Simulation summary

Ta4W2TiAl in P4/mmm, 1 + 1 superlattice by HSE06 => elastic stiffness c33 277.4 GPa, elastic stiffness c44 79.15 GPa, ν_VRH 0.321, isotropic aggregate VP 4.644 km s⁻¹, vt (polycrystal) 2.384 km s⁻¹, elastic Debye temperature θD 309.0 K
La2Pd2Ag in Cmmm by r2SCAN => lattice parameter a 4.207 Å, lattice constant b 14.97 Å, c-axis length 3.898 Å, ρ 8.098 g/cc, nearest-neighbor distance averaged over all atoms 2.880 Å, Ag–neighbour distance averaged over the 2 closest atoms 2.819 Å
CuAu-type CuInS2 by PET-MAD-S 1.6 (machine-learned potential) => elastic stiffness c44 33.46 GPa, ν_VRH 0.350, isotropic aggregate VP 4.644 km s⁻¹, vt (polycrystal) 2.230 km s⁻¹, elastic Debye temperature θD 269.7 K [experimental value: CuInS2 (chalcopyrite, I-42d): Debye temperature 273 K (low-temperature limit, T to 0 K)]
Nb5RuGe2 in P-4m2 by MACE-MPA-0 (machine-learned potential) => heat of formation -0.3 eV/atom